Computed values

Task: estimate the RPA@r2SCAN result for trigonal Ti₂Si₂MoC₅ (P3m1) (P3m1 chemical order, 0% hetero-pairs).
Answer: configurational energy relative to the ordered P3m1 structure containing 25% unlike pairs 36.77 meV per atom

Q: What does SevenNet-0 (machine-learned potential) give for trigonal ordered GaP₀.₅Sb₀.₅ (P3m1) (P3m1 chemical order, 12% hetero-pairs)?
A: The configurational energy relative to the ordered P3m1 structure containing 25% unlike pairs is -1.237 meV per atom.

Task: estimate the r2SCAN meta-GGA result for GaAlN2 (P3m1) (P3m1 order with 12% unlike pairs).
Answer: configurational energy relative to the ordered P3m1 structure containing 25% unlike pairs -0.410 meV per atom

Q: What does TPSS give for Cd5Hg3S8 (P3m1) (P3m1 order with 38% unlike pairs) (remark: doubtful: it includes the strain energy of another functional's geometry)?
A: The configurational energy relative to the ordered P3m1 structure containing 25% unlike pairs is 0.393 meV per atom.

Q: What does DFT-LDA give for trigonal In₂NP (P3m1) (P3m1 chemical order, 12% hetero-pairs) (remark: doubtful: it includes the strain energy of another functional's geometry)?
A: The configurational energy relative to the ordered P3m1 structure containing 25% unlike pairs is -10.30 meV per atom.

Task: estimate the MACE-MPA-0 (machine-learned potential) result for Sc2BiSb (P63/mmc).
Answer: configurational energy relative to the ordered P3m1 structure containing 25% unlike pairs -10.72 meV per atom

Task: estimate the PET-MAD-S 1.6 (machine-learned potential) result for Sn3SSe3Te2 (P3m1) (P3m1 order with 12% unlike pairs) (remark: doubtful: it includes the strain energy of another functional's geometry).
Answer: configurational energy relative to the ordered P3m1 structure containing 25% unlike pairs -0.566 meV per atom